{"compound": "MgAg2GeTe4", "space_group": "I-42m", "method": "LDA", "remark": "without LO-TO splitting", "highest optical phonon frequency at Γ [1/cm]": 253}
{"compound": "HfBaSb2O8", "space_group": "P-3m1", "method": "PBEsol+D3(BJ)", "remark": "doubtful", "hole effective mass (harmonic mean over directions) [m₀]": 2.733}
{"compound": "Fe2MnPd", "space_group": "Cmmm", "method": "PBEsol", "remark": "not the ground state", "mean atomic volume [Å³/atom]": 12.5}
{"compound": "InSbTe4", "space_group": "C2/m", "method": "rVV10", "remark": "doubtful: it includes the strain energy of another functional's geometry", "enthalpy of formation [eV per atom]": -0.05}
{"compound": "As3GaN4", "space_group": "P3m1", "method": "MACE-MPA-0 (machine-learned potential)", "remark": "without LO-TO splitting", "highest optical phonon frequency at Γ [1/cm]": 525}
{"compound": "Pb5SnSe6", "space_group": "P-3m1", "method": "PBEsol", "remark": "doubtful: the gap is so narrow that the bands may be crossed or inverted", "calculated minimum vertical band gap [eV]": 0.111}
{"compound": "HgTa3", "space_group": "Pm-3n", "method": "SCAN", "calculated energy band gap [eV]": 0.00}
{"compound": "Rb2SO2F4", "space_group": "I4/mmm", "method": "r²SCAN", "density ρ [g/cm^3]": 3.460, "mean nearest-neighbour distance [Å]": 1.950, "a-axis length [Å]": 5.889, "lattice constant c [Å]": 8.605, "average nearest-neighbor distance at the 6-coordinate S site [Å]": 1.674}